Calculated properties

Within r²SCAN+rVV10, Si0.91Sr0.09OxNy glass (N/(N+O) = 0.67) (remark: a learned potential made the glass; this method failed its lab check; its conductivities tend to be low) is found to have an Allen-Feldman thermal conductivity at 600 K of 1.36 W/m·K.
amorphous As34Ag21Se23S22 was studied in r²SCAN+rVV10 (remark: a learned potential made the glass; this method failed its lab check; its conductivities tend to be low), where its Allen-Feldman thermal conductivity at 600 K equals 0.200 W/m·K.
Hf0.61Nb0.39O2.195 glass was studied in r²SCAN+rVV10 (remark: a learned potential made the glass; this method failed its lab check; its conductivities tend to be low), where its Allen-Feldman thermal conductivity at 600 K equals 0.920 W/m·K.
Hf0.57Al0.31Si0.06Ti0.06O1.845 glass was studied in r²SCAN+rVV10 (remark: a learned potential made the glass; this method failed its lab check; its conductivities tend to be low), where its Allen-Feldman thermal conductivity at 600 K equals 1.04 W/m·K.
Within r²SCAN+rVV10, As19Ge6Se75 glass (remark: a learned potential made the glass; this method failed its lab check; its conductivities tend to be low) is found to have an Allen-Feldman thermal conductivity at 100 K of 0.130 W/m·K, an Allen-Feldman thermal conductivity at 150 K of 0.138 W/m·K, an Allen-Feldman thermal conductivity at 200 K of 0.141 W/m·K, an Allen-Feldman thermal conductivity at 250 K of 0.142 W/m·K, an Allen-Feldman thermal conductivity at 400 K of 0.144 W/m·K and an Allen-Feldman thermal conductivity at 500 K of 0.145 W/m·K.
Si0.94B0.06O1.97 glass was studied in r²SCAN+rVV10 (remark: a learned potential made the glass; this method failed its lab check; its conductivities tend to be low), where its Allen-Feldman thermal conductivity at 100 K equals 0.473 W/m·K, its Allen-Feldman thermal conductivity at 150 K equals 0.656 W/m·K, its Allen-Feldman thermal conductivity at 200 K equals 0.784 W/m·K, its Allen-Feldman thermal conductivity at 250 K equals 0.877 W/m·K, its Allen-Feldman thermal conductivity at 400 K equals 1.04 W/m·K and its Allen-Feldman thermal conductivity at 500 K equals 1.11 W/m·K.
Within r²SCAN+rVV10, Hf0.75Si0.25O2 glass (remark: a learned potential made the glass; this method failed its lab check; its conductivities tend to be low) is found to have an Allen-Feldman thermal conductivity at 600 K of 0.835 W/m·K.
amorphous Zr58Ti30Si12 oxide was studied in r²SCAN+rVV10 (remark: a learned potential made the glass; this method failed its lab check; its conductivities tend to be low), where its Allen-Feldman thermal conductivity at 600 K equals 1.19 W/m·K.
Within r²SCAN+rVV10, C0.95Si0.05 glass (ρ = 3.450 g/cm³) (remark: a learned potential made the glass; the glass is under strong stress; this method failed its lab check; its conductivities tend to be low) is found to have an Allen-Feldman thermal conductivity at 100 K of 0.432 W/m·K, an Allen-Feldman thermal conductivity at 150 K of 0.873 W/m·K, an Allen-Feldman thermal conductivity at 200 K of 1.35 W/m·K, an Allen-Feldman thermal conductivity at 250 K of 1.81 W/m·K, an Allen-Feldman thermal conductivity at 400 K of 2.85 W/m·K and an Allen-Feldman thermal conductivity at 500 K of 3.28 W/m·K.
Within r²SCAN+rVV10, amorphous Si50K30Zn20 oxide (remark: a learned potential made the glass; the cells have voids; this method failed its lab check; its conductivities tend to be low) is found to have an Allen-Feldman thermal conductivity at 100 K of 0.337 W/m·K, an Allen-Feldman thermal conductivity at 150 K of 0.417 W/m·K, an Allen-Feldman thermal conductivity at 200 K of 0.469 W/m·K, an Allen-Feldman thermal conductivity at 250 K of 0.505 W/m·K, an Allen-Feldman thermal conductivity at 400 K of 0.571 W/m·K and an Allen-Feldman thermal conductivity at 500 K of 0.596 W/m·K.
Within r²SCAN+rVV10, amorphous Si56Al36Mg8 oxide (remark: a learned potential made the glass; this method failed its lab check; its conductivities tend to be low) is found to have an Allen-Feldman thermal conductivity at 600 K of 1.23 W/m·K.
Al0.62Lu0.38O1.5 glass was studied in r²SCAN+rVV10 (remark: a learned potential made the glass; this method failed its lab check; its conductivities tend to be low), where its Allen-Feldman thermal conductivity at 100 K equals 0.351 W/m·K, its Allen-Feldman thermal conductivity at 150 K equals 0.517 W/m·K, its Allen-Feldman thermal conductivity at 200 K equals 0.648 W/m·K, its Allen-Feldman thermal conductivity at 250 K equals 0.745 W/m·K, its Allen-Feldman thermal conductivity at 400 K equals 0.911 W/m·K and its Allen-Feldman thermal conductivity at 500 K equals 0.964 W/m·K.
Within r²SCAN+rVV10, Ge22Sb22Se24Te32 glass (remark: a learned potential made the glass; this method failed its lab check; its conductivities tend to be low) is found to have an Allen-Feldman thermal conductivity at 600 K of 0.150 W/m·K.
Within r²SCAN+rVV10, Hf0.44Al0.29Si0.17Zr0.1OxNy glass (N/(N+O) = 0.19) (remark: a learned potential made the glass; this method failed its lab check; its conductivities tend to be low) is found to have an Allen-Feldman thermal conductivity at 600 K of 0.937 W/m·K.
Nb0.78Ga0.15Ti0.07O2.315 glass was studied in r²SCAN+rVV10 (remark: a learned potential made the glass; the cells have voids; this method failed its lab check; its conductivities tend to be low), where its Allen-Feldman thermal conductivity at 100 K equals 0.405 W/m·K, its Allen-Feldman thermal conductivity at 150 K equals 0.549 W/m·K, its Allen-Feldman thermal conductivity at 200 K equals 0.649 W/m·K, its Allen-Feldman thermal conductivity at 250 K equals 0.721 W/m·K, its Allen-Feldman thermal conductivity at 400 K equals 0.842 W/m·K and its Allen-Feldman thermal conductivity at 500 K equals 0.882 W/m·K.
Within r²SCAN+rVV10, B0.42N0.36Si0.22 glass (ρ = 2.821 g/cm³) (remark: a learned potential made the glass; this method failed its lab check; its conductivities tend to be low) is found to have an Allen-Feldman thermal conductivity at 100 K of 0.435 W/m·K, an Allen-Feldman thermal conductivity at 150 K of 0.719 W/m·K, an Allen-Feldman thermal conductivity at 200 K of 0.953 W/m·K, an Allen-Feldman thermal conductivity at 250 K of 1.14 W/m·K, an Allen-Feldman thermal conductivity at 400 K of 1.47 W/m·K and an Allen-Feldman thermal conductivity at 500 K of 1.59 W/m·K.